Calculated properties

Pd7Ta (No. 139) was studied in EAM (force field) (remark: without LO-TO splitting), where its top zone-centre optical mode equals 208 cm^-1. zinc-blende Si0.5Ge0.5 (No. 216) (-3.6% [001] uniaxial strain, lateral dimensions fixed) was studied in Tersoff (force field), where its total energy per atom referenced to zero strain equals 12.65 meV per atom and its uniaxial stress (tension positive) equals -5.371 GPa. FeBaGeO6 (No. 149) (cell parameters taken from BaRuGeO6) was studied in vdW-DF-C09, where its magnetic moment per atom equals 0.2 μB/atom. Al6FeGe2 (No. 189) was studied in DFT-PBEsol, where its elastic stiffness constant C33 equals 152.0 GPa, its elastic stiffness constant C44 equals 47.17 GPa, its Hill-averaged Poisson ratio equals 0.264, its aggregate compressional wave velocity V_P equals 6.197 km s⁻¹, its v_t (polycrystal) equals 3.509 km s⁻¹ and its Debye temperature (elastic) equals 463.7 K. Ni4Pt4Fe (No. 139) was studied in EAM (force field), where its atomic volume equals 12 A^3/atom. Within MACE-MPA-0 (machine-learned potential), Ni2Ta3 (No. 139) is found to have an elastic stiffness constant C44 of 88.59 GPa and a Hill-averaged Poisson ratio of 0.318. Within DFT-PBEsol, PbCu7 (No. 139) is found to have an elastic stiffness constant C33 of 142.8 GPa, an elastic stiffness constant C44 of 49.45 GPa, a Hill-averaged Poisson ratio of 0.391, an aggregate compressional wave velocity V_P of 4.094 km s⁻¹, a v_t (polycrystal) of 1.734 km s⁻¹ and a Debye temperature (elastic) of 247.9 K. Pb7SnTe8 (Fm-3m) was studied in MACE-MPA-0 (machine-learned potential), where its Hill-averaged shear modulus G_H equals 20.40 GPa, its isotropic Young's modulus in the Voigt–Reuss–Hill (VRH) scheme equals 51.99 GPa, its elastic stiffness constant C11 equals 91.58 GPa, its elastic stiffness constant C12 equals 11.78 GPa, its elastic stiffness constant C44 equals 12.56 GPa and its Hill-averaged Poisson ratio equals 0.274. Bi2Sn2Mg (No. 166) was studied in hybrid DFT (HSE06), where its ΔE_f equals 0.0 eV/atom. Mg3BN3 (No. 123) (+1% (001) biaxial strain) was studied in mBJ, where its median photon energy of the optical transitions equals 8.836 eV. InMgCu2Ag2Sc2 (No. 115) was studied in DFT-PBEsol, where its elastic stiffness constant C33 equals 116.7 GPa, its elastic stiffness constant C44 equals 60.12 GPa, its Hill-averaged Poisson ratio equals 0.328, its aggregate compressional wave velocity V_P equals 4.569 km s⁻¹, its v_t (polycrystal) equals 2.311 km s⁻¹ and its Debye temperature (elastic) equals 298.9 K. Within hybrid DFT (HSE06), Dy2CuGa (P4/mmm) (-0.75% uniaxial strain along [001]) (remark: not the ground state) is found to have a magnetic moment per atom of 2.6 μB/atom. Within DFT-PBEsol, Zn2NiCo11Ru2 (No. 139) (+1% (001) biaxial strain) is found to have a density of states within about 0.4 eV of the Fermi energy of 1.560 states/eV per atom, an electron spin polarization in an energy window around E_F of -26.59 %, a highest spin magnetic moment among all atomic sites of 1.518 μ_B, a total energy per atom referenced to zero strain of 1.719 meV per atom and an average in-plane stress (tensile positive) of 2.466 GPa. Within LDA (VWN), Pd2Zr2La (No. 139) is found to have a density of states within about 0.2 eV of the Fermi energy of 0.826 states/eV per atom. La6HfSc2 (C2/m) (C2/m order with 67% unlike pairs) was studied in AM05 (remark: doubtful: it includes the strain energy of another functional's geometry), where its energy relative to the Immm ordering equals 1.543 meV per atom. Within DFT-PBEsol, Zr2HfSiC4 (No. 156) is found to have an atomic volume of 15 A^3/atom. CoCu4In (F-43m) (-0.8% biaxial strain in the (001) plane) was studied in SevenNet-0 (machine-learned potential), where its atomic volume equals 13 A^3/atom. Fe2Mn (No. 69) (biaxially strained by +1.6% in the (001) plane, cell otherwise fixed) was studied in DFT-PBEsol, where its magnetic moment per atom equals 1.7 μB/atom. Within AM05, Ni3Se (No. 63) (cell parameters taken from Pd3Se) is found to have a magnetic moment per atom of 0.0 μB/atom. Within LDA (VWN), ZnTe (P-3m1) is found to have a computed lowest direct band-gap energy E_dir of 0.714 eV. Experimentally, ZnTe (sphalerite, F-43m) has a band gap of 2.25 eV (at Γ). Within DFT (r2SCAN), Bi2GeN2O2 (No. 164) is found to have a lowest photon energy hν with α ≥ 10 μm⁻¹ of 2.389 eV, a R(589 nm) of 28.39 %, a refractive index at 589 nm of 3.266, an Im(ñ) at 589 nm of 0.211, a refractive index at 193 nm of 1.706 and an Im(ñ) at 193 nm of 1.682. Within optPBE-vdW, FeMnYSi2 (No. 22) (F222-type ordering) is found to have a magnetic moment per atom of 0.5 μB/atom. Within hybrid DFT (HSE06), Mg4Ir3 (No. 166) (remark: doubtful: it relaxed to a cell whose proportions differ from the given one's by over 8%) is found to have a computed band gap of 0.0 eV. SrNaSb (No. 194) was studied in DFT (LDA), where its elastic stiffness constant C44 equals 17.06 GPa, its Hill-averaged Poisson ratio equals 0.335, its aggregate compressional wave velocity V_P equals 3.396 km s⁻¹, its v_t (polycrystal) equals 1.693 km s⁻¹ and its Debye temperature (elastic) equals 182.4 K. Within SevenNet-0 (machine-learned potential), Ta4IrCu3 (Pmmm) (+0.75% uniaxial strain along [010]) is found to have an atomic volume of 15 A^3/atom. Al6PAs2Sb3 (No. 8) was studied in PET-MAD-S 1.6 (machine-learned potential), where its frequency of the lowest Γ-point optical mode (negative values denote imaginary frequencies) equals 49.19 cm^-1. WNb6TaC4 (No. 156) (-0.5% (0001) biaxial strain) was studied in DFT (r2SCAN), where its relative change in the (0001) interplanar spacing equals 0.292 %. Within DFT-PBEsol, CrTaZrC (No. 187) is found to have a ΔE_f of -0.1 eV/atom. GdOH (No. 166) (-1.5% (0001) biaxial strain) was studied in DFT-PBEsol, where its relative change in the (0001) interplanar spacing equals 1.117 %. Within DFT (r2SCAN), AuHf3N (No. 221) is found to have a unit-cell parameter a of 4.385 Å, a density of 14.70 g/cm^3, an average nearest-neighbor distance of 2.374 Å, a minimum first-shell coordination distance d_min of N of 2.193 Å and a d_max from N to its first coordination shell of 2.193 Å. Cr4WMn (No. 51) was studied in PET-OMat-S (machine-learned potential) (remark: without LO-TO splitting), where its top zone-centre optical mode equals 428 cm^-1. Within WC, RbNaIrF6 (P312) is found to have a magnetic moment per atom of 0.1 μB/atom.